Computed values

compound; space group; case; method; remark; result
MnNiCu2; I4/mmm; -; r2SCAN with spin–orbit coupling; -; "MAE density -0.17 MJ/m³; magnetocrystalline energy -0.050 meV per magnetic atom"
Au(111)/aluminium diboride-structured ScB2(10−11) stack; -; -; r2SCAN+rVV10; the work of adhesion missed its lab check; wetting angle θ 22 deg
Ir2TaTiY; #119; -; DFT-r2SCAN; -; "absolute value of the nuclear quadrupole coupling constant of iridium 365 MHz; max. NQR freq. (Ir) 185 MHz"
MgCa2As2; #36; -; r2SCAN+rVV10 and r2SCAN; -; polaronic hole mass 0.96 m0
Ti4BaTe8; #166; -; r2SCAN with spin–orbit coupling; -; "MAE density -1.95 MJ/m³; magnetocrystalline energy -1.3 meV per magnetic atom"
NbSbO4; Pna21; W on Nb's site, in the growth that favours it most; r2SCAN with HSE06 band edges; further charges may be stable; "formation energy at the VBM for charge state +1 -2.41 eV; formation energy at the VBM for charge state 0 0.62 eV"
NbP(001)/TaTe4(100) junction; -; -; r2SCAN+rVV10; the work of separation and contact potential missed their lab checks; "work of separation W_sep 0.70 J/m^2; minimum distance across the interface d_min 3.07 Å; V_CPD -0.34 eV"
WLaSr2N4; #31; -; DFT-r2SCAN; -; volume 19.5 Å^3/atom
Dy2Ti2O7; Fd-3m; -; DFT-r2SCAN; -; conduction-band polaron mass 2.2 m0
SrF3; #63; -; DFT-r2SCAN; -; "b-axis hole mass mh,b 6.2 m0; hole eff. mass (c direction) 7.7 m0; mh* along a 20 m0"
UKCl4; #15; -; r2SCAN+U shifted to the HSE06 gap; -; RI at 589 nm 1.46
Ir2MgK3O9; #194; -; DFT-r2SCAN; -; "absolute value of the nuclear quadrupole coupling constant of iridium 292 MHz; max. NQR freq. (Ir) 147 MHz"
IrTiLi4O6; #5; -; DFT-r2SCAN; -; "magnitude of ms(Ir) with SOC 0.30 μ_B; total spin moment M_spin with spin–orbit coupling (SOC) 0.64 μB per formula unit"
zinc selenide (ZnSe); -; -; DFT-r2SCAN; -; "absolute Raman scattering efficiency of the strongest line 13 ×10⁻⁹ per cm per sr; total Raman scattering efficiency S 13 ×10⁻⁹ per cm per sr"
Hf3CeO8; #2; -; GW (G0W0 from r2SCAN); -; calculated energy band gap 4.11 eV
Ir3Ni2Co4; #12; -; r2SCAN with spin–orbit coupling; -; Ni orbital moment for magnetization along the b axis 0.041 μ_B
PtBa2Li; #160; -; r2SCAN+rVV10; -; magnetic moment per atom 0.00 Bohr magnetons per atom
WZn2O4; #15; zinc self-interstitial (Zn_i), defect formation energy minimized over growth conditions; r2SCAN with HSE06 band edges; further charges may be stable; formation energy at the VBM for charge state +2 -0.36 eV
C4H6MnO6; #19; -; r2SCAN with spin–orbit coupling; -; "MAE density 0.013 MJ/m³; magnetocrystalline energy 0.012 meV per magnetic atom"
La2Ir2Al3; C2/m; 193Ir Mössbauer spectrum; DFT-r2SCAN; -; "electric quadrupole splitting at the iridium nucleus 3.95 mm/s; principal EFG component Vzz at the Ir site 25.0 ×10²¹ V/m²; quadrupole asymmetry parameter for iridium 0.40"
rhombohedral lanthanum aluminate; -; nitrogen–nitrogen complex (NO–NO); DFT-HSE06; -; "metastable ε(0/1−) − Ev 2.71 eV; metastable Ec − ε(0/1−) 2.76 eV; metastable ε(1−/2−) − Ev 2.45 eV; metastable Ec − ε(1−/2−) 3.01 eV"
Ir4TaCa2Ge3; #115; -; DFT-r2SCAN; -; "absolute value of the nuclear quadrupole coupling constant of tantalum 95.5 MHz; max. NQR freq. (Ta) 20.5 MHz"
Cu3Li4RbF12; #204; -; DFT-HSE06; -; max abs(m) in Cu atomic spheres 0.82 μ_B
IrRh3Sr8O16; #82; recoil-free γ-ray resonance absorption by iridium-193; DFT-r2SCAN; -; "electric quadrupole splitting at the iridium nucleus 2.82 mm/s; principal EFG component Vzz at the Ir site 18.3 ×10²¹ V/m²; quadrupole asymmetry parameter for iridium 0.00"